Computed values

r2SCAN+rVV10 gives the band of the antisymmetric deformation of CH3 bonded to C (mixed with the scissor of CH2 bonded to C and N; 4 modes per cell) at the reacting site after the step O-SiMe3* + SiH2(NEt2)2 → O-SiH2(NEt2)* + SiMe3(NEt2) (earlier: SiMe3(NMe2) binds at O-H and loses NMe2 as HNMe2) on hydroxylated (101) face of α-cristobalite SiO2 with 4.9 OH nm⁻² present as single silanols (1.6 nm² cell) (remark: such values missed their lab check in r2SCAN+rVV10; the product may have lower forms) a min. harmonic freq. in the band of 1476 cm-1, a highest harmonic normal-mode frequency within the band of 1494 cm-1, a harmonic vibrational frequency for an electric field normal to the surface of 1483 cm-1 and an infrared absorption wavenumber (harmonic approx., in-plane field) of 1490 cm-1.